Computed values

Compound & Symmetry & System & Theory & Remark & Equilibrium activation energy Q for diffusion via V vacancies in the V-rich limit, measured from its lowest-energy site [eV] & Equilibrium E$_{a}$ for V-vacancy-assisted diffusion from the ground-state site, N-rich [eV] \\
\hline
VN & P-6m2 & dissolved Hf, rich limits set by the pure elements or spontaneous vacancies, ignoring other compounds & optB86b-vdW on r²SCAN geometries & the same calculation in r2SCAN missed its lab check; this route is in doubt & 6.67 & 3.94 \\
trigonal divanadium nitride & #162 & Hf in solid solution, rich limits from the elemental reference phases or the onset of spontaneous vacancy formation, neglecting secondary compound phases & RPBE on r²SCAN geometries & the same calculation in r2SCAN missed its lab check & 4.78 & 3.50 \\